Calculated properties

When orthorhombic HfTa3O8 (space group Pmmm) is calculated with r2SCAN-L (remark: doubtful: the cells may differ in a second way, such as a distortion that only some of them made, so their differences needn't come from the stated change), the density of states within about 0.4 eV of the Fermi level is 0.925 states/eV per atom.
When monoclinic SnHg5STeSe4 (space group Cm) is calculated with optB86b-vdW, the density of states within about 0.4 eV of the Fermi level is 0.297 states/eV per atom.
We ran GGA-PBEsol on orthorhombic Ni3Pt3TiHf (space group Fmmm) and found that its density of states within about 0.4 eV of the Fermi level is 0.512 states/eV per atom.
We ran GGA-PBEsol on tetragonal VBaO2H (space group P4/mmm) and found that its density of states within about 0.4 eV of the Fermi level is 0.484 states/eV per atom and its largest spin moment on one atom is 1.271 μB.
We ran BEEF-vdW on triclinic PtNbS2TeSe (space group P1) and found that its density of states within about 0.4 eV of the Fermi level is 0.523 states/eV per atom.
We ran SOGGA on tetragonal Sn3AuPd12 (space group P4/mmm) (-1% [001] uniaxial strain) and found that its density of states within about 0.4 eV of the Fermi level is 0.718 states/eV per atom, its energy relative to the unstrained cell is 0.496 meV/atom and its uniaxial stress, positive in tension is -0.943 GPa.
When orthorhombic Y8P4TeSe3 (space group Imm2) (under 1 GPa) is calculated with AM05, the density of states within about 0.4 eV of the Fermi level is 0.361 states/eV per atom.
When Ti5Cu6Al (space group Immm) (+1.6% biaxial strain in the (010) plane) is calculated with r²SCAN, the density of states within about 0.4 eV of the Fermi level is 0.684 states/eV per atom, the spin polarisation near the Fermi level is 16.17 %, the largest spin moment on one atom is 0.959 μB, the energy relative to the unstrained cell is 2.781 meV/atom and the mean in-plane stress, positive in tension is 1.840 GPa.